DFT results

Within PBEsol+DMFT, Ru₅Co₇ (space group P6̄m2, No. 187) is found to have a largest lasting moment of a d shell in the paramagnet of 0.898 μB and a largest instantaneous moment of a d shell of 1.683 μB.
In substituting for Al in Ti3AlB4 (space group Pmmm) (1 in 4) was studied in OFR2, where its density of states within about 0.4 eV of the Fermi level equals 0.451 states/eV per atom.
Within HSE06, a (100) slab of Zr₄ZnIn (space group C2/m, No. 12) (14.6 Å thin film) is found to have a theoretical band gap of 0.00 eV.
Ti₂VSi₂ (space group P4/mbm, No. 127) was studied in r2SCAN, where its volume equals 14.5 Å³/atom.
A neutral Sr interstitial in SrCa2YSe4 (space group P2/m) (32-atom cell, from the pure elements) was studied in PBEsol, where its formation energy equals 3.95 eV.
Within PET-MAD-S 1.6 (machine-learned potential), a neutral Ta-on-Mo antisite defect (next to 4 Mo and 4 Ta) in Ta₂Mo₃ (space group R3̄m, No. 166) (Ta-rich limit, 35-atom supercell) is found to have a formation energy of -0.26 eV.
Fe on the Pt site (next to 8 Nb and 4 Pt) in Nb₂Pt₃ (space group C2/m, No. 12) (substitution level 1/21) was studied in PBEsol, where its density of states within about 0.4 eV of the Fermi level equals 0.681 states/eV per atom.
Within r2SCAN, a neutral In self-interstitial in La₁₀In₃Sb₃ (space group P6̄2m, No. 189) (32-atom cell, chemical potentials of the pure elements) is found to have a formation energy of -1.05 eV.
Within r2SCAN, the (110) surface of CoPtCuAl5 (space group P4mm) (6.0 Å film) is found to have a work function of 4.66 eV.
Within B3LYP, Ge₃Bi₁₀Se₂Te₂₁ (space group Cm, No. 8) (middle dopant pair) (remark: doubtful: it includes the strain energy of another functional's geometry) is found to have an interaction energy of the pair (negative for attraction) of -0.349 eV.
Within vdW-DF-C09, a neutral vacancy on the Ni sublattice in V₂NiAu (space group P4/mmm, No. 123) (32-atom supercell) is found to have a density of states within about 0.4 eV of the Fermi level of 1.082 states/eV per atom.
A (010) slab of silver indium telluride (AgInTe₂) (space group Pna2₁, No. 33) (9.1 Å thin film) was studied in N12-SX, where its ionization energy equals 5.48 eV.
Within PBEsol, Pb₂PdCl₆ (space group P2₁/c, No. 14) (remark: doubtful: it relaxed to a cell whose proportions differ from the given one's by over 8%) is found to have a theoretical smallest direct gap of 1.584 eV.
BaSrMgS₂Br₂ (space group Cmcm, No. 63) was studied in AM05 (remark: doubtful), where its hole mass (harmonic mean over directions) equals 0.753 m_e.
A (100) slab of Ni₂AuGa (space group Pmma, No. 51) (8.9 Å thin film) was studied in PBEsol, where its density of states within about 0.2 eV of the Fermi level equals 0.621 states/eV per atom.
Within r²SCAN+rVV10, a 2D sheet of 1T-cobalt diselenide (2-layer-thick film) is found to have a cleavage energy of 0.69 J/m2.
Hf on the Nb site in NbW₄Mo (space group Amm2, No. 38) (substitution level 1/6) was studied in PBEsol, where its density of states within about 0.4 eV of the Fermi level equals 0.439 states/eV per atom.
Within HISS, Pb on the Li site in LiScTi₂O₆ (space group Pmc2₁, No. 26) (substitution level 1/4) is found to have a theoretical widest gap near the Fermi level of 3.029 eV and a theoretical gap between filled and empty levels of 0.000 eV.
The (001) surface of SrHN (space group Cmcm) (10.8 Å film) was studied in optB88-vdW, where its ionization energy equals 2.93 eV.
Within TM, a neutral Pd-on-Se antisite defect (site 1 of 3) in PdNb₂Se₆ (space group C2/m, No. 12) (45-atom cell, chemical potentials of the pure elements) (remark: doubtful: it includes the strain energy of another functional's geometry) is found to have a formation energy of 2.31 eV.
Within LDA, a 2D sheet of TaSn₃S₈ (space group C2/m, No. 12) (1-layer-thick film) is found to have a work function of 5.74 eV.
A (001) slab of Au₃Ag₂Zn₂ (space group C2/m, No. 12) (18.9 Å thin film) was studied in MACE-MPA-0 (machine-learned potential), where its surface energy equals 0.89 J/m2.
Within HSE06, Mn on the Bi site in Au₆GeBi₂ (space group P3̄, No. 147) (substitution level 1/6) is found to have a density of states within about 0.4 eV of the Fermi level of 0.289 states/eV per atom, a spin polarisation near the Fermi level of -0.18 %, a net spin moment of the cell of 4.65 μB and a largest spin moment on one atom of 4.645 μB.
A (110) slab of Y₃Cu₂Zn₄ (space group C2/m, No. 12) (7.9 Å thin film) was studied in r2SCAN, where its density of states within about 0.2 eV of the Fermi level equals 0.844 states/eV per atom.
Within HSE03, In on the Sn site (next to 6 S) in NbSn₂S₅Se (space group P1, No. 1) (substitution level 1/8) is found to have a density of states within about 0.4 eV of the Fermi level of 0.167 states/eV per atom.
The (100) surface of MnZn2N3 (space group Cmc21) (4.7 Å film) was studied in r2SCAN (remark: not the ground state), where its largest spin moment on one atom equals 1.727 μB.
A sheet of ZrBrCl (space group R3m) (1 layer) was studied in HSE06+D3(BJ), where its theoretical smallest direct gap equals 2.145 eV and its hole mass (harmonic mean over directions) equals 0.406 m_e.
ordered KNi₂Te₁.₅Se₀.₅ (space group Amm2, No. 38) was studied in HSE06, where its volume equals 23.1 Å³/atom.
A neutral Mg vacancy in Mg2LaZn4 (space group I4/mmm) (28-atom cell, from the pure elements) was studied in PET-OMAD-S (machine-learned potential), where its formation energy equals 0.91 eV.
A neutral vacancy on the Sb sublattice (site 3 of 4) in Bi₂Sb₄S₂Te₇ (space group P3m1, No. 156) (45-atom supercell) was studied in r²SCAN+D3(BJ), where its mean outward shift of the defect site's first shell of neighbours equals 0.469 Å and its largest shift of a host atom equals 0.486 Å.
A (001) slab of RhGa₄ (space group P4̄2₁c, No. 114) (9.7 Å thin film) was studied in PBEsol+DMFT, where its largest lasting moment of a d shell in the paramagnet equals 0.018 μB, its largest instantaneous moment of a d shell equals 1.175 μB and its mass enhancement of the quasiparticles equals 1.021.
A (0001) slab of Rb₂KAs (space group P6₃/mmc, No. 194) (10.7 Å thin film) was studied in PBEsol, where its surface energy equals 0.17 J/m2.